compound	case	theory	remark	result
aqueous cleavage of the Ge-O bond of GeH(GeH3)2-OH (a cluster model of germanium) by HF2⁻	extra explicit waters: 3, etchant: 1 M, mechanism: associative	r2SCAN-D4/SMD//B3LYP-D4	this method missed its lab check	Gibbs free energy barrier at 25 °C (largest rise from the reactants or any preceding minimum) 40.0 kJ mol⁻¹; log10 of the per-bond transition state theory rate in s⁻¹ at 25 °C in 1 M etchant 5.8
aqueous etch step in which HF and H3O⁺ together break the Si-O bond of the Ga-silicate cluster Si(OH)3-OGa(OH)2(H2O)	associative mechanism, 3 additional explicit waters, preformed etchant complex at 1 mol/L	LC-ωPBE-D3(BJ)/SMD//B3LYP-D4	this method missed its lab check; the metal has fewer neighbors than in many solids, so may react far more easily than its film; the metal may hold too few waters; forms with a further bridge, which can be much lower, were left out	Gibbs free energy barrier at 25 °C (largest rise from the reactants or any preceding minimum) 55.5 kJ mol⁻¹; common logarithm of the transition-state theory (TST) rate per bond per second with 1 molar pre-associated etchant at 25 °C 3.1
aqueous cleavage of the Si-H bond of Si(OSiH3)3-H (a cluster model of silicon's native oxide) by water (helped by F⁻)	extra explicit waters: 3, etchant: 1 M, mechanism: associative	PBE0-D3(BJ)/SMD//B3LYP-D4	this method missed its lab check	Gibbs free energy barrier at 25 °C (largest rise from the reactants or any preceding minimum) 88.7 kJ mol⁻¹; log10 of the per-bond transition state theory rate in s⁻¹ at 25 °C in 1 M etchant -2.7
the aqueous cleavage of the Ge-Ge bond of GeH2(GeH3)-GeH3 (a cluster model of germanium) by HF2⁻	3 further explicit waters, etchant at 1 mol/L, direct path with no adduct	DLPNO-CCSD(T)/CBS//B3LYP-D4 plus ωB97M-V/SMD solvation	this method missed its lab check; a lower path may exist; ωB97M-V's barriers for Ge and SiGe are far above those from measured etch rates	Gibbs free energy barrier at 25 °C (largest rise from the reactants or any preceding minimum) 157.8 kJ mol⁻¹; log10 of the per-bond transition state theory rate in s⁻¹ at 25 °C in 1 M etchant -14.8